Simulation summary

r2SCAN+rVV10 run on free-standing rutile (P42/mnm) GeO2(100) slab with 6 cation layers, 2×2 cell, with 3 HF taken up on each face per 51 Å² cell (remark: not checked against measurements; sensitive to the arrangement of H) finished: average bond length d_avg in cation layer 1 counted from the side where the vacuum level is higher = 1.864 Å, average bond length d_avg in cation layer 2 counted from the side where the vacuum level is higher = 1.885 Å, average bond length d_avg in cation layer 3 counted from the side where the vacuum level is higher = 1.886 Å, average bond length d_avg in cation layer 4 counted from the side where the vacuum level is higher = 1.886 Å, average bond length d_avg in cation layer 5 counted from the side where the vacuum level is higher = 1.885 Å, average bond length d_avg in cation layer 6 counted from the side where the vacuum level is higher = 1.864 Å
rev-vdW-DF2 run on bare molybdenum (110) substrate, band of the rock of CH3 bonded to C (mixed with the bend of CH bonded to two C and three Mo; bend of CH bonded to two C, Mo and Pt; one mode per cell) at the reacting site after the step Pt(MeCp)Me3 → Pt(MeCp)Me2* + Me*, 1.1 nm² cell (remark: not checked against measurements; other bonds also changed, which the equation doesn't show; the product may have lower forms) finished: infrared intensity per cell for polarization perpendicular to the surface = 0.0 km/mol
TASK run on Si dangling bond (backed by three C) with added SH near the interface of SiO2 on the polar faces of 4H-SiC (model 3), 0.7 Å into the 4H-SiC from interface 1, the Si face, (0001), of 4H-SiC against SiO2 (remark: one site in one model; one charge is only metastable; a lower structure may be missing; the carrier is trapped on other atoms nearby; its depth differs with its charge; the same calculation in HSE06 missed its lab check) finished: defect level (0/-1) above E_V of 4H-SiC = 3.17 eV
HSE06 hybrid DFT run on zinc-blende InP [F-43m], Y on In's site next to a vacancy of In, in the lowest form on its migration path (remark: a rival form or path lies close; the same calculation in r2SCAN missed its lab check) finished: defect relaxation volume in charge state -3 at E_F = E_VBM = -8.8 Å3, V_rel (q = -3, E_F = CBM) = -51.3 Å3
G0W0@ωB97X-D3(BJ)//ωB97X-D3(BJ) run on gaseous RhCp(CO)(thf), name: carbonyl(cyclopentadienyl)(tetrahydrofuran)rhodium (remark: not checked against measurements) finished: binding energy of occupied level 1, counted from the highest, with levels of like energy grouped = 6.3 eV, binding energy of occupied level 2, counted from the highest, with levels of like energy grouped = 7.2 eV, binding energy of occupied level 3, counted from the highest, with levels of like energy grouped = 7.9 eV, binding energy of occupied level 4, counted from the highest, with levels of like energy grouped = 8.5 eV, binding energy of occupied level 5, counted from the highest, with levels of like energy grouped = 9.1 eV, binding energy of occupied level 6, counted from the highest, with levels of like energy grouped = 9.6 eV
PBEsol on HSE06 geometries run on wurtzite GaN [P63mc], Fe on Ga's site next to O on N's site, charge 0, spin 2, about Cs symmetry, nucleus: Ga with 4 N at 1.91 to 1.96 Å, 3.2 Å from the atom with the most spin, mean of 2 alike (remark: the isotropic part lacks core polarization) finished: gallium-69 contact hyperfine constant = 12.2 MHz, axial hyperfine coupling constant b of ⁶⁹Ga (with A∥ = a + 2b) = 0.82 MHz
DFT (PBEsol) run on clean (001) surface of Si0.75Ge0.25, 2×1-reconstructed, band of the bend of SiH bonded to three Si (2 modes per cell) at the reacting site after the step PH3(g) → PH2* + H* (at the two atoms of one dimer (bare Si and bare Si)), 2.4 nm² cell (remark: not checked against measurements; the product may have lower forms; rough, from few k-points) finished: infrared intensity per cell, sum of the two in-plane polarizations = 830 km/mol
rev-vdW-DF2 run on adsorbate-free Al(111) surface, ordered monolayer of the amine C8H19N (R-NH2 → RNH2*, R = octyl), 4.84 molecules per nm², 1 per cell finished: number of gauche defects in the tails = 0 per cell, average number of bonds between adsorbate and surface, N_b = 1 per molecule, distance from the adsorbed molecule's N to the surface Al it is bonded to = 2.15 Å
r2SCAN ΔSCF on r2SCAN+rVV10 geometries run on hydroxylated monoclinic ZrO2(-111), with 4.5 bridging OH per nm², O atom (in C9H17N2O3Zr; bonded to 2 O) of the adsorbed product of the step O-Zr(C5H5)(NMe2)2* + O3 → O-Zr(C5H5)(NMe2)(NMeCH2-OOOH)* (earlier: ZrCp(NMe2)3 binds at O-H and loses NMe2 as HNMe2), coverage 0.75 per nm² (remark: its lab check passed, but had no case like this; the product may have lower forms; less sure, as electrons probably drifted into a level that the hole pulls down) finished: O 1s binding energy (referenced to the vacuum level of the adsorbate-free surface, calibrated to one measured line) = 539.30 eV, XPS chemical shift of O 1s from the substrate component = 4.64 eV, final-state term of ΔE_B(O 1s) relative to the substrate peak = 0.43 eV
PBEsol on HSE06 geometries run on AlN, point defect Zn_{Al}, charge +1, spin 1, about Cs symmetry, nucleus: Al with 4 N at 1.87 to 1.90 Å, 1.9 Å from the atom with the most spin, mean of 2 alike finished: ²⁷Al nuclear quadrupole coupling constant (NQCC) = 2.75 MHz, spin density integrated over the atom's Voronoi cell = 0.002 electrons
r2SCAN+rVV10 run on otherwise H-saturated Si(110) surface, band of the antisymmetric deformation of CH3 bonded to Si (2 modes per cell) at the reacting site after the step SiH3CH3(g) → SiH3* + CH3* (at two bonded surface atoms (bare Si and bare Si)), 1.3 nm² cell (remark: the product may have lower forms) finished: harmonic freq. (intensity-weighted avg.) = 1432 cm-1, harmonic wavenumber after deuteration (H → D) = 1034 cm-1
a collision-limit estimate on r2SCAN-D4//PBE0-D3(BJ) run on the gas-phase reaction Mo(CO)5(CNMe) → Mo(CO)5 + CNMe, CNMe: methyl isocyanide (remark: not checked against measurements) finished: log10 k_∞ (s⁻¹), upper bound, 200 °C = -2.6, log10 k_∞ (s⁻¹), upper bound, 300 °C = 1.0, log10 k_∞ (s⁻¹), upper bound, 400 °C = 3.5